DFT results

1. conversion of adsorbed RuCl2(CO)3 and adsorbed zinc into adsorbed RuCl(CO)3 and adsorbed ZnCl on Ru(0001): r2SCAN+rVV10//rev-vdW-DF2 (remark: the same calculation in rev-vdW-DF2 missed its lab check; only an estimate, as no saddle converged) activation energy relative to the separately adsorbed reactants 0.41 eV
2. the reaction acac* + NH3* → Hacac* + NH2* on Rh(111), Hacac: acetylacetone (enol), acac: acetylacetonate: RPBE//rev-vdW-DF2 activation energy relative to the separately adsorbed reactants 0.97 eV
3. BF* + H* -> HF* + B* step on the Mo(110) slab: rev-vdW-DF2 (remark: this method missed its lab check; only an estimate, as no saddle converged) activation energy relative to the separately adsorbed reactants 2.57 eV
4. conversion of adsorbed CH3CC(O)CCHCHC and adsorbed oxygen into adsorbed CH2CC(O)CCHCHC and adsorbed OH on Ir(111): rev-vdW-DF2 (remark: this method missed its lab check) activation energy relative to the separately adsorbed reactants 1.22 eV